Within vdW-DF3-opt2, Ca2SiO4 (I4/mmm) (at 16 GPa) is found to have a calculated minimum direct band gap of 5.117 eV.

Within PET-OMat-S (machine-learned potential), monoclinic Co5Cu (#10) (biaxial ε∥ = +3%, (010) plane) is found to have a volume per atom of 11.5 Å³ per atom.

tetragonal Ir2PtNi (#123) was studied in PBEsol, where its lowest q = 0 optical phonon frequency ν_opt (minus sign if imaginary) equals 91.81 1/cm.

Within RS-DDH, rhombohedral Ga2B2P3Sb (#160) is found to have a calculated minimum direct band gap of 1.143 eV.

Within HSE06+D3, ZnAs2Te (R3m) (+1% biaxial strain in the (0001) plane) is found to have a volume per atom of 25.0 Å³ per atom.

Within r²SCAN-L, Hg2Ge2Sb3P (C2) is found to have an electronic density of states near the Fermi level (within about 0.2 eV) of 0.029 states/eV per atom.

Within PET-OMat-S (machine-learned potential), trigonal Ga4B2P5Sb (#156) is found to have a modulus of rigidity (Hill average) of 34.57 GPa, a Young's modulus (Voigt–Reuss–Hill average) of 91.01 GPa, a second-order elastic constant C11 of 128.5 GPa, a second-order elastic constant C12 of 44.52 GPa, a second-order elastic constant C13 of 61.61 GPa and a second-order elastic constant C33 of 159.8 GPa.

Within HSE06, monoclinic ordered In0.5Al0.5Te (#8) is found to have a calculated bandgap energy of 1.00 eV.

rhombohedral Nb3Mo3PbGe (#146) (+3% [0001] uniaxial strain, lateral dimensions fixed) was studied in LDA, where its electronic density of states near the Fermi level (within about 0.2 eV) equals 0.472 states/eV per atom.

YLu3Cu4C4 (Cmmm) was studied in SevenNet-l3i5 (machine-learned potential), where its formation energy from the elements equals -0.28 eV/atom.

trigonal PbZn7O8 (#156) was studied in LDA (remark: doubtful: it includes the strain energy of another functional's geometry), where its formation energy from the elements equals -1.63 eV/atom.

Within HSE06, tetragonal ordered Hf0.75Zr0.25O2 (#115) is found to have a calculated bandgap energy of 6.08 eV.

Within MS2, tetragonal NbFeBC (#129) (remark: doubtful: it includes the strain energy of another functional's geometry) is found to have a formation energy from the elements of -0.25 eV/atom.

monoclinic ordered Sr1.5Ca1.5Pb5 (#5) (cell parameters taken from Sr3Ca3Sn10) was studied in HSE06, where its calculated bandgap energy equals 0.00 eV.

Within HSE06, trigonal SrMgPt2Si2 (#164) is found to have an electronic density of states near the Fermi level (within about 0.2 eV) of 0.278 states/eV per atom.

Within r²SCAN-L, BaRuPtO6 (P-31c) is found to have an electronic density of states near the Fermi level (within about 0.4 eV) of 0.346 states/eV per atom, a spin polarisation near the Fermi level of 73.03 % and a largest atomic spin magnetic moment of 1.374 Bohr magnetons.

Within r2SCAN, tetragonal CaFeNiSi2 (#119) (biaxial ε∥ = -1%, (001) plane) is found to have a unit-cell edge length a of 3.846 Å, a c-axis length of 9.999 Å, a mass density of 4.734 g/cc, an average distance from each atom to its closest neighbor of 2.412 Å, a shortest Si–X distance (X in the first shell) of 2.260 Å and a distance from silicon to the furthest atom in its first coordination sphere of 2.624 Å.

Within PBEsol, TiMnRh2 (P4/mmm) (remark: not the ground state; doubtful) is found to have a c-axis length of 3.337 Å.

Within PBEsol, orthorhombic AgAu3Bi4O8 (#44) is found to have a formation energy from the elements of -0.79 eV/atom.

monoclinic C6H12N2Te4Sn (#15) was studied in optB88-vdW (remark: doubtful: it includes the strain energy of another functional's geometry), where its formation energy from the elements equals 0.03 eV/atom.

Within HSE06, tetragonal AgPbSeF (#129) (biaxial ε∥ = +1%, (001) plane) is found to have a volume per atom of 20.6 Å³ per atom.

Within HSE06+D3(BJ), Sr2NiO2Br2 (I4/mmm) (spins alternating (110) planes) (remark: doubtful: the run may have ended in a false, metastable or unconverged electronic or spin state) is found to have a largest atomic spin magnetic moment of 0.000 Bohr magnetons.

orthorhombic Lu5N3O3 (#25) was studied in r2SCAN (remark: doubtful), where its formation energy from the elements equals -2.50 eV/atom.

monoclinic MgCu2SiS2Se2 (#5) was studied in PBEsol (remark: doubtful), where its ε(0) equals 9.9.